Calculated properties

| Crystal | Space group | Theory | Result |
|---|---|---|---|
| K3NpPu2O9 | P-3m1 | r²SCAN | distance between the nearest neptunium and oxygen atoms 2.07 Å; distance between the nearest plutonium and oxygen atoms 2.14 Å; distance between the nearest potassium and oxygen atoms 3.02 Å |
| LiPbClF2 | Cmcm | r²SCAN | distance between the nearest lithium and fluorine atoms 1.91 Å; distance between the nearest lead and fluorine atoms 2.47 Å; distance between the nearest lithium and chlorine atoms 3.09 Å |
| PbHBrF2 | P21/m | r²SCAN | distance between the nearest hydrogen and fluorine atoms 0.98 Å; distance between the nearest lead and fluorine atoms 2.57 Å; distance between the nearest lead and bromine atoms 2.99 Å |
| YNiRh2B | P4/mmm | r²SCAN | distance between the nearest nickel and boron atoms 1.99 Å; distance between the nearest rhodium and boron atoms 2.09 Å; distance between the nearest yttrium and rhodium atoms 2.88 Å |
| LaRuIrGa2 | I-4m2 | r²SCAN | distance between the nearest iridium and gallium atoms 2.47 Å; distance between the nearest ruthenium and gallium atoms 2.47 Å; distance between the nearest lanthanum and ruthenium atoms 3.27 Å |
| Rb2Ag2ZrS4 | C222 | r²SCAN+rVV10 | distance between the nearest zirconium and sulfur atoms 2.43 Å; distance between the nearest silver and sulfur atoms 2.57 Å; distance between the nearest rubidium and sulfur atoms 3.47 Å |
| Y2Rh5Ga2Bi | P4/mbm | r²SCAN | distance between the nearest rhodium and gallium atoms 2.47 Å; distance between the nearest yttrium and gallium atoms 2.82 Å; distance between the nearest rhodium and bismuth atoms 2.86 Å |
| SrYAuSi3 | Fmmm | r²SCAN | nearest-neighbour Si–Si distance 2.30 Å; distance between the nearest gold and silicon atoms 2.42 Å; distance between the nearest yttrium and silicon atoms 3.12 Å; distance between the nearest strontium and gold atoms 3.24 Å |
| TiTaCu2Ge4 | P4mm | r²SCAN | distance between the nearest copper and germanium atoms 2.46 Å; nearest-neighbour Ge–Ge distance 2.59 Å; distance between the nearest titanium and germanium atoms 2.69 Å; distance between the nearest tantalum and germanium atoms 2.71 Å |
| LiCaCoH6 | F-43m | r²SCAN | distance between the nearest cobalt and hydrogen atoms 1.53 Å; distance between the nearest calcium and hydrogen atoms 2.39 Å; distance between the nearest lithium and hydrogen atoms 2.39 Å |
| Ir3Zn2Si | Cmmm | r²SCAN | distance between the nearest iridium and silicon atoms 2.50 Å; distance between the nearest iridium and zinc atoms 2.55 Å |
| β-Sn2P2O7 | P-1 | r²SCAN | distance between the nearest phosphorus and oxygen atoms 1.50 Å; distance between the nearest tin and oxygen atoms 2.12 Å |
| VRu2Rh | P4/mmm | r²SCAN | nearest-neighbour Ru–Ru distance 2.66 Å; distance between the nearest vanadium and rhodium atoms 2.66 Å |
| CeThPu2P4 | P2/m | r²SCAN | distance between the nearest plutonium and phosphorus atoms 2.88 Å; distance between the nearest thorium and phosphorus atoms 2.92 Å; distance between the nearest cerium and phosphorus atoms 2.93 Å |
| RbAgNpCl6 | P-31c | r²SCAN+U | distance between the nearest neptunium and chlorine atoms 2.63 Å; distance between the nearest silver and chlorine atoms 2.76 Å; distance between the nearest rubidium and chlorine atoms 3.30 Å |
| MgAg14Sn | P4/mmm | r²SCAN | nearest-neighbour Ag–Ag distance 2.89 Å; distance between the nearest silver and tin atoms 2.92 Å; distance between the nearest magnesium and silver atoms 2.92 Å |
| Cs6CdBr8 | Fm-3m | r²SCAN+rVV10 | distance between the nearest cadmium and bromine atoms 2.83 Å; distance between the nearest cesium and bromine atoms 3.54 Å |
| ordered Ta1.5Nb1.5Sn | R32 | r²SCAN | distance between the nearest tantalum and niobium atoms 2.65 Å; distance between the nearest niobium and tin atoms 2.96 Å |
| CaTiIrO6 | P-31c | r²SCAN | distance between the nearest iridium and oxygen atoms 1.93 Å; distance between the nearest titanium and oxygen atoms 1.96 Å; distance between the nearest calcium and oxygen atoms 2.37 Å |
| FeTiO4 | I-4m2 | r²SCAN+U | distance between the nearest iron and oxygen atoms 1.92 Å; distance between the nearest titanium and oxygen atoms 1.94 Å |
| Li2CaNpCl8 | P-1 | r²SCAN+rVV10 | distance between the nearest lithium and chlorine atoms 2.32 Å; distance between the nearest neptunium and chlorine atoms 2.57 Å; distance between the nearest calcium and chlorine atoms 2.67 Å |
| BaLaAlSe4 | P21/m | r²SCAN+rVV10 | distance between the nearest aluminum and selenium atoms 2.35 Å; distance between the nearest lanthanum and selenium atoms 3.02 Å; distance between the nearest barium and selenium atoms 3.20 Å |
| Nb2BAs | P63/mmc | r²SCAN | distance between the nearest niobium and boron atoms 2.30 Å; distance between the nearest niobium and arsenic atoms 2.65 Å |
| SrLaRh2Al4 | Amm2 | r²SCAN | distance between the nearest rhodium and aluminum atoms 2.54 Å; distance between the nearest lanthanum and rhodium atoms 2.83 Å; distance between the nearest strontium and rhodium atoms 2.92 Å |
| Pb3VCl8 | C222 | r²SCAN+U+rVV10 | distance between the nearest vanadium and chlorine atoms 2.51 Å; distance between the nearest lead and chlorine atoms 2.83 Å |
| CoTa8Se8 | Pnma | r²SCAN | distance between the nearest cobalt and tantalum atoms 2.45 Å; distance between the nearest tantalum and selenium atoms 2.57 Å |
| FrKSnS3 | C2/m | r²SCAN+rVV10 | distance between the nearest tin and sulfur atoms 2.33 Å; distance between the nearest potassium and sulfur atoms 3.13 Å; distance between the nearest francium and sulfur atoms 3.51 Å |
| Ba2AuNpS5 | Cmc21 | r²SCAN+rVV10 | distance between the nearest gold and sulfur atoms 2.38 Å; distance between the nearest neptunium and sulfur atoms 2.60 Å; distance between the nearest barium and sulfur atoms 3.07 Å |
| SrMnPtO6 | P312 | r²SCAN | distance between the nearest manganese and oxygen atoms 1.87 Å; distance between the nearest platinum and oxygen atoms 1.95 Å; distance between the nearest strontium and oxygen atoms 2.52 Å |
| Sr8InGa2 | C2/m | r²SCAN | distance between the nearest strontium and gallium atoms 3.22 Å; distance between the nearest strontium and indium atoms 3.49 Å |
| Co6Ni5Rh | Cmmm | r²SCAN | nearest-neighbour Ni–Ni distance 2.40 Å; nearest-neighbour Co–Co distance 2.44 Å; distance between the nearest cobalt and nickel atoms 2.46 Å; distance between the nearest nickel and rhodium atoms 2.50 Å |
| Bi2ZnRhO6 | R3 | r²SCAN | distance between the nearest rhodium and oxygen atoms 2.01 Å; distance between the nearest zinc and oxygen atoms 2.02 Å; distance between the nearest bismuth and oxygen atoms 2.30 Å |